Calculated properties

PBEsol gives Ca3PbSn2O9 in P-3m1 a directional harmonic mean hole mass ⟨1/mh*⟩⁻¹ of 1.140 m_0.

LDA predicts that CoPd4 in I4/mmm (spin-parallel state) has a DOS within ~0.4 eV of EF of 1.345 states/eV per atom, a DOS spin polarization near EF of -28.42 % and a maximum site-projected spin moment of 1.964 μ_B.

HSE06 predicts that UCuP2 in P4/nmm has a calculated band gap of 0.0 eV.

rVV10 gives C10H2F4O2Te in P-1 a formation energy of -0.4 eV/atom.